DFT results

## interstitially incorporated Ir in amorphous Si₄O₅N₂, charge state -1, averaged over the lowest-energy site in each cell
r2SCAN results
remark: this method missed its lab check; a learned potential made the glass
distance from Ir to its nearest atom: 1.99 Å

## single Ir impurity atom in H-free SiOC glass with 9% C, charge state 0, averaged over the lowest-energy site in each cell
r2SCAN results
remark: this method missed its lab check; the glass is a bond-switching model
distance from Ir to its nearest atom: 1.96 Å